Computed values

Task: estimate the r2SCAN+rVV10 result for Ba4PtNi in C2/m.
Answer: density of states within about 0.2 eV of the Fermi level 0.488 states/eV per atom

Q: What does LDA give for ScAuIn₅ in No. 123 (-2% strain applied along the [001] axis)?
A: The density of states within about 0.2 eV of the Fermi level is 0.456 states/eV per atom.

Q: What does PBEsol give for Hf₂Ru₃N₅ in No. 139 (in the unit cell of Hf₂Ti₃N₅)?
A: The density of states within about 0.2 eV of the Fermi level is 0.608 states/eV per atom, the spin polarisation near the Fermi level is 4.43 % and the largest spin moment on one atom is 0.885 μB.

Task: estimate the r2SCAN result for Nb₂Ti₃V₄ in No. 164 (ε_biax = -1% in the (0001) plane).
Answer: density of states within about 0.2 eV of the Fermi level 1.255 states/eV per atom, energy relative to the unstrained cell 1.757 meV/atom and mean in-plane stress, positive in tension -1.621 GPa

Task: estimate the BEEF-vdW result for In₃S₄ in No. 65 (-1% strain applied along the [010] axis).
Answer: density of states within about 0.2 eV of the Fermi level 0.146 states/eV per atom and uniaxial stress, positive in tension -0.871 GPa

Task: estimate the HSE06 result for Y₄SeO₂ in No. 166 (ε_biax = -0.5% in the (112̄0) plane).
Answer: density of states within about 0.2 eV of the Fermi level 0.315 states/eV per atom, energy relative to the unstrained cell 0.574 meV/atom and mean in-plane stress, positive in tension -0.957 GPa

Q: What does r2SCAN give for Ta2As2P in Cm?
A: The density of states within about 0.2 eV of the Fermi level is 0.551 states/eV per atom.

Q: What does PBEsol give for Ta₅Pb in No. 65?
A: The density of states within about 0.2 eV of the Fermi level is 0.719 states/eV per atom, the shear modulus (Hill average) is 65.48 GPa, the Young's modulus (Hill average) is 176.1 GPa, the Poisson's ratio (Hill average) is 0.344, the longitudinal speed of sound in a polycrystal is 4.066 km/s and the transverse speed of sound in a polycrystal is 1.980 km/s.

Task: estimate the r2SCAN result for Hf₂FeIr₂CoGa₂ in No. 115 (remark: doubtful).
Answer: density of states within about 0.2 eV of the Fermi level 0.325 states/eV per atom, spin polarisation near the Fermi level -5.60 %, elastic constant C11 186.8 GPa, elastic constant C12 19.63 GPa, elastic constant C13 106.1 GPa and elastic constant C33 207.1 GPa

Q: What does rSCAN give for Ti₃PtSi₄ in No. 6?
A: The density of states within about 0.2 eV of the Fermi level is 0.568 states/eV per atom.

Q: What does PBEsol give for Pd₇PbAs₂ in No. 139 (remark: doubtful)?
A: The density of states within about 0.2 eV of the Fermi level is 0.443 states/eV per atom.

Q: What does r2SCAN+rVV10 give for CoPtNiSi₃ in No. 25 (-1.2% strain applied along the [100] axis)?
A: The density of states within about 0.2 eV of the Fermi level is 0.514 states/eV per atom, the energy relative to the unstrained cell is 0.294 meV/atom and the uniaxial stress, positive in tension is -0.542 GPa.

Q: What does PBEsol give for AuSnBi in P3m1?
A: The density of states within about 0.2 eV of the Fermi level is 0.461 states/eV per atom and the mean Fermi velocity is 10.94 10⁵ m/s.

Q: What does AM05 give for Mo₃Co₂NiSi₃ in No. 156?
A: The density of states within about 0.2 eV of the Fermi level is 0.625 states/eV per atom.

Q: What does PBEsol give for NiCu₂Sn₄ in No. 12?
A: The density of states within about 0.2 eV of the Fermi level is 0.351 states/eV per atom, the shear modulus (Hill average) is 40.10 GPa, the Young's modulus (Hill average) is 105.3 GPa, the Poisson's ratio (Hill average) is 0.313, the longitudinal speed of sound in a polycrystal is 4.178 km/s and the transverse speed of sound in a polycrystal is 2.180 km/s.

In the lab, unstrained MnCo2Si (L21, Fm-3m) shows an ordered moment of 3.6 μB (for Mn).
Q: What does r2SCAN give for Heusler MnCo2Si in Fm-3m (+2.4% biaxial strain in the (001) plane)?
A: The density of states within about 0.2 eV of the Fermi level is 0.292 states/eV per atom, the mean Fermi velocity is 5.481 10⁵ m/s, the spin polarisation near the Fermi level is 96.47 %, the largest spin moment on one atom is 3.190 μB, the energy relative to the unstrained cell is 13.62 meV/atom and the mean in-plane stress, positive in tension is 8.108 GPa.

Q: What does optB88-vdW give for ordered GaSbSe₁.₅Te₁.₅ in No. 10?
A: The density of states within about 0.2 eV of the Fermi level is 0.424 states/eV per atom.

Task: estimate the SCAN+rVV10 result for Ru₂Ge in No. 189.
Answer: density of states within about 0.2 eV of the Fermi level 0.691 states/eV per atom

Task: estimate the WC result for ScRh₄Al₃ in No. 47 (in the unit cell of ScRh₄Ga₃).
Answer: density of states within about 0.2 eV of the Fermi level 0.289 states/eV per atom

Q: What does SCAN give for B2 VRu in Pm-3m (+2.4% uniaxial strain along [111])?
A: The density of states within about 0.2 eV of the Fermi level is 1.510 states/eV per atom, the mean Fermi velocity is 3.238 10⁵ m/s, the energy relative to the unstrained cell is 4.444 meV/atom and the uniaxial stress, positive in tension is 6.118 GPa.

Q: What does vdW-DF-C09 give for Hf6RhPb2 in P-62m (+2% uniaxial strain along [0001])?
A: The density of states within about 0.2 eV of the Fermi level is 0.897 states/eV per atom.

Q: What does r2SCAN give for P₂S₂Te in No. 139?
A: The density of states within about 0.2 eV of the Fermi level is 0.400 states/eV per atom.

Task: estimate the PBEsol result for Ti3Se4 in C2/m (+1.2% shear strain between [010] and [001]).
Answer: density of states within about 0.2 eV of the Fermi level 0.844 states/eV per atom, spin polarisation near the Fermi level 7.53 %, energy relative to the unstrained cell 0.427 meV/atom and shear stress 0.608 GPa

Q: What does r2SCAN give for Sc₄FeCo₃ in No. 123 (remark: doubtful)?
A: The density of states within about 0.2 eV of the Fermi level is 0.627 states/eV per atom.

Task: estimate the rVV10 result for ZnNb₂Se₆ in No. 12.
Answer: density of states within about 0.2 eV of the Fermi level 0.271 states/eV per atom

Task: estimate the PBEsol result for ordered Sr₀.₅Ca₀.₅P₂ in No. 5 (remark: doubtful: the k-mesh, or the interpolation on it, may be too coarse).
Answer: density of states within about 0.2 eV of the Fermi level 0.273 states/eV per atom

Task: estimate the r2SCAN result for MoPd in No. 51 (ε_biax = +3% in the (100) plane).
Answer: density of states within about 0.2 eV of the Fermi level 0.791 states/eV per atom, mean Fermi velocity 3.692 10⁵ m/s, energy relative to the unstrained cell 35.17 meV/atom and mean in-plane stress, positive in tension 11.57 GPa

Task: estimate the BLYP result for Cs₂Lu₂Bi₂S in No. 139.
Answer: density of states within about 0.2 eV of the Fermi level 0.280 states/eV per atom

Q: What does r2SCAN give for LaRh₂Ga₂ in No. 129?
A: The density of states within about 0.2 eV of the Fermi level is 0.494 states/eV per atom.

Task: estimate the HSE06 result for CoSn₄ in No. 125 (ε_biax = -0.5% in the (001) plane) (remark: doubtful).
Answer: density of states within about 0.2 eV of the Fermi level 0.233 states/eV per atom

Task: estimate the r2SCAN result for Ni₆Cu₂Zn in No. 69.
Answer: density of states within about 0.2 eV of the Fermi level 1.010 states/eV per atom, spin polarisation near the Fermi level -67.05 %, shear modulus (Hill average) 80.96 GPa, Young's modulus (Hill average) 212.5 GPa, largest spin moment on one atom 0.603 μB and Poisson's ratio (Hill average) 0.312

Q: What does LDA give for Mg₂PtPd₃ in No. 65?
A: The density of states within about 0.2 eV of the Fermi level is 0.470 states/eV per atom.